First-principles data

With r2SCAN shifted to the HSE06 gap, we obtain for K<sub>3</sub>Tl<sub>3</sub>CoO<sub>8</sub> (R-3m, no. 166) a real part of the refractive index at 589 nm with the electric field perpendicular to c of 2.38 and a refractive index along the c axis at 589 nm of 2.03. Calculations on Li<sub>2</sub>Ga<sub>7</sub> (Cm, no. 8) with r2SCAN shifted to the HSE06 gap yield a refractive index at 589 nm at 17° to the c axis of 5.68, a refractive index along the b axis at 589 nm of 5.76 and a refractive index for 589 nm light polarised at an angle of 42° to the a-axis of 6.07. With r2SCAN+rVV10 shifted to the HSE06 gap, we obtain for ordered AlSb<sub>0.5</sub>P<sub>0.5</sub> (P-4m2, no. 115) a real part of the refractive index at 589 nm with the electric field perpendicular to c of 3.27 and a refractive index along the c axis at 589 nm of 3.31. Calculations on Cu<sub>2</sub>ScInO<sub>4</sub> (P-3m1, no. 164) with r2SCAN shifted to the HSE06 gap yield a real part of the refractive index at 589 nm with the electric field perpendicular to c of 2.25 and a refractive index along the c axis at 589 nm of 2.06. Calculations on BaAuScTe<sub>3</sub> (Pnma, no. 62) with r2SCAN+rVV10 shifted to the HSE06 gap yield an index of refraction along a at a wavelength of 589 nm of 3.71, a refractive index along the b axis at 589 nm of 3.76 and a refractive index along the c axis at 589 nm of 4.47. With r2SCAN shifted to the HSE06 gap, we obtain for La<sub>2</sub>WC<sub>3</sub> (Cmce, no. 64) an index of refraction along a at a wavelength of 589 nm of 3.61, a refractive index along the b axis at 589 nm of 4.03 and a refractive index along the c axis at 589 nm of 3.41. Calculations on BiOSe (I4/mmm) with r2SCAN shifted to the HSE06 gap yield a real part of the refractive index at 589 nm with the electric field perpendicular to c of 3.15 and a refractive index along the c axis at 589 nm of 3.54. With r2SCAN+rVV10 shifted to the HSE06 gap, we obtain for K<sub>5</sub>SrNbP<sub>4</sub> (Cc, no. 9) a refractive index along the b axis at 589 nm of 2.97, a refractive index at 589 nm at 23° to the c axis of 3.05 and a refractive index for 589 nm light polarised at an angle of 20° to the a-axis of 3.07. With r2SCAN+rVV10 shifted to the HSE06 gap, we obtain for TlIBr<sub>2</sub> (R-3m, no. 166) a real part of the refractive index at 589 nm with the electric field perpendicular to c of 1.91 and a refractive index along the c axis at 589 nm of 2.90. Calculations on Ca(NH3)(H5BN)2 (P21/c) with r2SCAN+rVV10 shifted to the HSE06 gap yield a refractive index at 589 nm at 15° to the c axis of 1.62, a refractive index along the b axis at 589 nm of 1.62 and a refractive index for 589 nm light polarised at an angle of 42° to the a-axis of 1.64. Calculations on Pb<sub>3</sub>Zr<sub>2</sub>TiO<sub>9</sub> (Cm, no. 8) with r2SCAN shifted to the HSE06 gap yield a refractive index for 589 nm light polarised at an angle of 20° to the a-axis of 2.35, a refractive index at 589 nm at 20° to the c axis of 2.42 and a refractive index along the b axis at 589 nm of 2.44. Calculations on Hg<sub>3</sub>OCl<sub>2</sub> (P-1, no. 2) with r2SCAN+rVV10 shifted to the HSE06 gap yield an index of refraction at 589 nm along a principal axis tilted 43° from b of 2.08, a refractive index at 589 nm at 30° to the c axis of 2.24 and a refractive index for 589 nm light polarised at an angle of 32° to the a-axis of 2.60. With r2SCAN+U shifted to the HSE06 gap, we obtain for Sr<sub>2</sub>MnNpO<sub>6</sub> (P2<sub>1</sub>/c, no. 14) a refractive index for 589 nm light polarised at an angle of 25° to the a-axis of 2.57, a refractive index at 589 nm at 60° to the c axis of 2.59 and a refractive index along the b axis at 589 nm of 2.59. Calculations on NpOCl<sub>3</sub> (P4<sub>2</sub>/mnm, no. 136) with r2SCAN+rVV10 shifted to the HSE06 gap yield a real part of the refractive index at 589 nm with the electric field perpendicular to c of 2.10 and a refractive index along the c axis at 589 nm of 2.09. Calculations on RbH<sub>2</sub>BrF<sub>8</sub> (C2/m, no. 12) with r2SCAN shifted to the HSE06 gap yield a refractive index along the b axis at 589 nm of 1.59, a refractive index for 589 nm light polarised at an angle of 13° to the a-axis of 1.61 and a refractive index at 589 nm at 26° to the c axis of 1.63. Calculations on C<sub>9</sub>H<sub>9</sub>Cl<sub>3</sub> (P-1, no. 2) with r2SCAN+rVV10 shifted to the HSE06 gap yield a refractive index n for 589 nm light polarised nearly normal to the b–c plane of 1.59, an index of refraction at 589 nm along a principal axis tilted 13° from b of 1.97 and a refractive index at 589 nm at 43° to the c axis of 1.98.